Within MACE-MPA-0 (machine-learned potential), SnSi2S5O (space group P1) is found to have a cell volume per atom of 23 Å³ per atom.

Within HSE06, a sheet of Sb3GaS4Te2 (remark: doubtful) is found to have an E$_{vac}$ − E$_{CBM}$ of 4.2 eV.

Sc$_{5}$N$_{4}$P (space group I4/m, No. 87) was studied in LDA, where its near-Fermi-level density of states (DOS, window half-width ≈ 0.2 eV) equals 0.072 states/eV per atom.

A neutral Bi-on-Sb antisite defect (BiSb) in a sheet of BiSbTe$_{3}$ (20-atom supercell) was studied in PBEsol, where its E$_{vac}$ − E$_{CBM}$ equals 4.4 eV.

Within GFN1-xTB (tight binding), a neutral Si-site vacancy (VSi) in SiGe (space group Iba2, No. 45) (32-atom supercell) is found to have a near-Fermi-level density of states (DOS, window half-width ≈ 0.4 eV) of 0.305 states/eV per atom.

Within PBE, K$_{2}$ZnS$_{2}$O$_{6}$ (space group R$\bar{3}$m, No. 166) is found to have an electron effective mass of 0.52 m_0.

The (110) surface of bcc Mo (6.7 Å thin film) was studied in optB86b-vdW (remark: doubtful: it includes the strain energy of another functional's geometry), where its specific surface energy equals 3.3 J m⁻². When Mo (Im-3m) is measured, the mean surface energy is 2.6 J/m².

An ultrathin sheet of In$_{2}$Sb$_{2}$S$_{3}$Te$_{3}$ (space group Cm, No. 8) (2-layer-thick film) was studied in PBE0@PBE (remark: doubtful), where its E$_{vac}$ − E$_{CBM}$ equals 4.5 eV.

Within PBE, a neutral H interstitial (H$_{\mathrm{i}}$) in BaPbNb$_{2}$O$_{6}$ (space group Fm$\bar{3}$m, No. 225) (30-atom supercell, elemental reference states) (remark: doubtful: it includes the strain energy of another functional's geometry) is found to have a formation enthalpy of 1.4 eV.

A neutral Si interstitial (Si$_{\mathrm{i}}$) in WSiC$_{2}$ (space group P6$_{3}$mc, No. 186) (32-atom supercell) was studied in r2SCAN, where its near-Fermi-level density of states (DOS, window half-width ≈ 0.4 eV) equals 0.349 states/eV per atom.

Mo$_{2}$SeTe$_{3}$ (space group Pmm2, No. 25) was studied in LDA+SOC, where its electron effective mass equals 0.58 m_0.

Within r2SCAN, V substituting for Ta in ZrTaNb2N4 (space group P3m1) (1 in 4) is found to have a near-Fermi-level density of states (DOS, window half-width ≈ 0.4 eV) of 0.257 states/eV per atom.